Calculated properties

| Compound | Symmetry | Method | ε$_{1}$ at 633 nm | Imaginary part of the dielectric function at 633 nm |
|---|---|---|---|---|
| cubic IrMgNiSn | F$\bar{4}$3m | r2SCAN | -0.60 | 13 |
| monoclinic Ni$_{2}$Zn$_{3}$Zr$_{2}$ | C2/m | r2SCAN | -2.7 | 18 |